- the fifth intermediate in the aqueous cleavage of the Ge-N bond of GeF3-NHGe(OH)3 (a cluster model of the oxidised surface of a nitride of Ge) by HF2⁻, 3 further explicit waters, etchant at 1 mol/L, associative path; at this point: adduct: ωB97M-V/SMD//B3LYP-D4 Wiberg bond index of the Ge–N bond to the leaving group 0.45, IAO charge on the central Ge atom 1.83 e, IAO charge on the leaving N -0.89 e, new-bond Ge–O Wiberg index 0.52
- second intermediate in the aqueous cleavage of the Ge-N bond of GeF3-NH2 (a cluster model of the oxidised surface of a nitride of Ge) by HF, 3 further explicit waters, etchant at 1 mol/L, associative path; at this point: adduct: ωB97M-V/SMD//B3LYP-D4 Wiberg bond index of the Ge–N bond to the leaving group 0.61, IAO charge on the central Ge atom 1.93 e, IAO charge on the leaving N -0.77 e